Simulation summary

triclinic La3SiI5(010) surface (P-1, no. 2), 8.7 Å thin film | PBEsol+D3 | ionization energy: 4.0 eV